Simulation summary

Crystal; Space group; Case; Theory; D(E) averaged from about 0.2 eV below to about 0.2 eV above EF [states/eV per atom]
(100)-oriented W2P3 surface; C2/m, no. 12; film 10.4 angstroms in thickness; PBEsol; 0.344